First-principles data

| Crystal | System | Theory | Remark | Result |
|---|---|---|---|---|
| •In≡P2O dangling bond with an added Cl, near the Al<sub>2</sub>O<sub>3</sub>/InP(001) interface with In termination | InP side of interface 2 with Al<sub>2</sub>O<sub>3</sub> (lower InP(001) face, cation-terminated), distance 0.3 Å | HSE06 | one site in one model; the site was built around H, so may be tight; a lower structure may be missing; the passivant also bonds to other atoms; not checked against measurements | Cl binding energy at fixed charge state q = 0 (free-atom reference, positive = bound) 3.67 eV |
| Si dangling bond (back-bonded to one Ge, one O and one Si) with added Cl near the interface between HfO<sub>2</sub>/SiO<sub>2</sub> and Si<sub>0.5</sub>Ge<sub>0.5</sub>(001) strained to the Si lattice | 0.4 Å into Si<sub>0.5</sub>Ge<sub>0.5</sub> from interface 4, bottom Si<sub>0.5</sub>Ge<sub>0.5</sub> (001) face / SiO<sub>2</sub> | HISS | one site in one model; the site was built around H, so may be tight; a lower structure may be missing; not checked against measurements | Cl binding energy at fixed charge state q = 0 (free-atom reference, positive = bound) 4.41 eV; Cl BE w.r.t. isolated atom (Fermi level at Si<sub>0.5</sub>Ge<sub>0.5</sub> VB maximum, positive = bound) 4.41 eV; BE w.r.t. free Cl atom (positive = bound, midgap E<sub>F</sub> in Si<sub>0.5</sub>Ge<sub>0.5</sub>) 4.41 eV; binding energy with respect to free atomic chlorine for a Fermi level at the Si<sub>0.5</sub>Ge<sub>0.5</sub> conduction-band edge (positive means favourable) 4.26 eV |
| As vacancy with added Cl near the Al<sub>2</sub>O<sub>3</sub>/As-terminated In<sub>0.5</sub>Ga<sub>0.5</sub>As(001) interface | in the In<sub>0.5</sub>Ga<sub>0.5</sub>As, 1.1 Å away from interface 1 with Al<sub>2</sub>O<sub>3</sub>, top (001) face, arsenic termination | HISS | one site in one model; includes a wider rearrangement of the stack; its depth differs with its charge; not checked against measurements | Cl binding energy at fixed charge state q = 0 (free-atom reference, positive = bound) 3.87 eV |
| a C dangling bond (backed by three Si, a C adatom over a second-layer C) with added Cl near the interface of SiO2 on the polar faces of 4H-SiC | 0.4 Å into the amorphous SiO2 from interface 1, the Si face, (0001), of 4H-SiC against SiO2 | HISS | one site in one model; the site was built around H, so may be tight; a lower structure may be missing; the passivant also bonds to other atoms; the defect moves or rebonds away from this site; not checked against measurements | E<sub>b</sub>(Cl) (free-atom reference, E<sub>F</sub> = E<sub>V</sub> of 4H-SiC, positive if bound) 2.53 eV |
| normal near-interfacial Si-Si bond (Cl added) in SiO<sub>2</sub>-on-Si(001) model 3 | Si side of interface 1, d = 1.6 Å | HISS | one site in one model; the passivant doesn't stay bonded at the defect; its depth differs with its charge; not checked against measurements | Cl binding energy with respect to the isolated atom, Fermi energy at the conduction-band edge of Si (positive if binding is favourable) 1.79 eV |
| nitrogen-vacancy–chlorine complex near the interface of Al<sub>2</sub>SiO<sub>5</sub>-capped GaN(0001) | 1.5 Å deep in GaN, interface 1, Ga-face (0001) GaN/Al<sub>2</sub>SiO<sub>5</sub> | HISS | one site in one model; the defect moves or rebonds away from this site; includes a wider rearrangement of the stack; not checked against measurements | Cl binding energy at fixed charge state q = +2 (free-atom reference, positive = bound) 2.21 eV; Cl BE w.r.t. isolated atom (Fermi level at GaN VB maximum, positive = bound) -0.92 eV; BE w.r.t. free Cl atom (positive = bound, midgap E<sub>F</sub> in GaN) 1.11 eV |